According to SevenNet-l3i5 (machine-learned potential), neutral interstitial hydrogen in BaNbO3 (space group P6_3/mmc) (30 atoms per supercell, pure elements as reference) has an E_form of 1.16 eV.

According to DFT-LDA, YScGa4N6 (space group Cm) (remark: doubtful: it includes the strain energy of another functional's geometry) has an E_f of -1.15 eV atom⁻¹.

At the GGA-PBE level, the (11-20) wurtzite LiCl surface (thickness t = 7.9 Å) shows a surface energy γ of 0.20 J m-2.

At the GGA-PBEsol level, the (110) c-Si surface (H-terminated 15.4 Å slab) shows a centre-to-centre vertical distance between the film's highest and lowest atoms other than hydrogen of 13.43 Å and a closest contact distance among atoms other than hydrogen of 2.345 Å.